First-principles data

## AlBNP in Pmm2, No. 25, -3% biaxial (010) strain at constant perpendicular cell length
HSE06 hybrid DFT results
remark: without LO-TO splitting
highest zone-center phonon: 889 cm⁻¹

## Mg₃Hg₃Se₂S₄ in Cm, No. 8
r2SCAN meta-GGA results
remark: without LO-TO splitting
highest zone-center phonon: 349 cm⁻¹

## Ca₃SiO in Imma, No. 74, (001) in-plane biaxial strain of -2%
HSE06 hybrid DFT results
remark: without LO-TO splitting
highest zone-center phonon: 421 cm⁻¹

## Ga₇AlN₅As₃ in P3m1, No. 156, -4.5% biaxial (0001) strain at constant perpendicular cell length
DFT (PBEsol) results
remark: without LO-TO splitting
highest zone-center phonon: 644 cm⁻¹

## CaY₂SnO₆ in R3, No. 146
r2SCAN+D3(BJ) results
remark: without LO-TO splitting
highest zone-center phonon: 610 cm⁻¹

## Rb2YScS4 in P-3m1
PET-MAD-S 1.6 (machine-learned potential) results
remark: without LO-TO splitting
highest zone-center phonon: 344 cm⁻¹

## BaSrLi in I4mm
PET-MAD-S 1.6 (machine-learned potential) results
remark: without LO-TO splitting
highest zone-center phonon: 226 cm⁻¹

## TiNbGaAl in Pmmm, No. 47, (100) in-plane biaxial strain of -1%
PET-OMat-S (machine-learned potential) results
remark: without LO-TO splitting
highest zone-center phonon: 321 cm⁻¹

## LaAgMgGa₄ in P4/mmm, No. 123
HSE12s results
remark: without LO-TO splitting
highest zone-center phonon: 227 cm⁻¹

## Ga₂Al₂N₃P in P3m1, No. 156, (0001) in-plane biaxial strain of +1.6%
PET-OMat-S (machine-learned potential) results
remark: without LO-TO splitting
highest zone-center phonon: 704 cm⁻¹

## Ta₂NbAsB₂ in Amm2, No. 38
DFT (PBEsol) results
remark: without LO-TO splitting
highest zone-center phonon: 539 cm⁻¹

## SrAlGaB₂O₇ in R3, No. 146, (0001) in-plane biaxial strain of -1.5%
MACE-MPA-0 (machine-learned potential) results
remark: without LO-TO splitting
highest zone-center phonon: 1254 cm⁻¹